Within r2SCAN+rVV10, polar orthorhombic (Pca21) Hf0.5Zr0.5O2 with In on 12.5% of the cation sites and compensating vacancies on 3.12% of the O sites (0 GPa, Hf14Zr14In4O62 quasirandom supercell, single configuration, single domain, 1-axis on the long axis, 3-axis on the polarization vector as defined from cubic fluorite) (remark: not checked against measurements) is found to have a piezo coefficient d31 of 2.6 pm/V, a piezo coefficient d32 of -4.8 pm/V, a piezo coefficient d15 of 2.3 pm/V and a piezo coefficient d24 of 10.8 pm/V. H_i in a-In-Ga-Zn-O (In:Ga:Zn = 1:2:1) (independent structural model 2 with 171 atoms) was studied in HISS (remark: a learned potential made the glass; the activation energy is too high, to judge by measurements; the highest saddle's energy is only estimated), where its long-range diffusion barrier relative to the most stable site, q = +1 equals 1.26 eV. a free-standing (110) slab of polar orthorhombic (Pca21) HfO2 with 8 cation layers (c as the polar axis, biaxial strain of +1.5%, no adsorbates) was studied in r2SCAN+rVV10 (remark: not checked against measurements), where its mean effective coordination number CN_eff for cation plane 1 from the top surface and its counterpart from the bottom surface equals 5.2, its mean effective coordination number CN_eff for cation plane 2 from the top surface and its counterpart from the bottom surface equals 6.6, its mean effective coordination number CN_eff for cation plane 3 from the top surface and its counterpart from the bottom surface equals 6.8 and its mean effective coordination number CN_eff for cation plane 4 from the top surface and its counterpart from the bottom surface equals 6.8. The reaction Al(C2H5)2* + F* + C2H6(g) → Al(C2H5)3* + HF(g) at a top Al atom (originally bonded to 2 O and 2 F) on amorphous Al2O3 with 7.2 F per nm² (1.11 nm² cell) was studied in r2SCAN+rVV10 (remark: not checked against measurements; a state may be metastable; one patch of a glass that a learned potential made; the surface is metastable, as it has a lower form), where its ΔE_rxn for the ligand-uptake step equals 3.57 eV.